Calculated properties

ordered Ba0.5Sr0.5TiO3 in No. 38, -0.75% uniaxial strain along [001]; PBE; maximum first-shell bond length around strontium: 3.006 Å; mean transverse strain ε_trans: 0.169 %
ordered SrZr0.5Ti0.5O3 in No. 25; r2SCAN; maximum first-shell bond length around strontium: 3.158 Å
ordered SrHf0.5Ti0.5O3 in No. 25, +3% biaxial strain in the (001) plane; r2SCAN; maximum first-shell bond length around strontium: 2.991 Å; ε⊥ (normal to the (001) plane): -1.680 %